Simulation summary

optB86b-vdW gives a 2D slab of ordered In$_{0.5}$Ga$_{0.5}$S (biaxial in-plane strain ε = +0.5%) an electron effective mass of 0.22 mₑ.
DFT-PBEsol predicts that Ta4RuN5 in P-6m2 has an average volume per atom of 11 A^3/atom.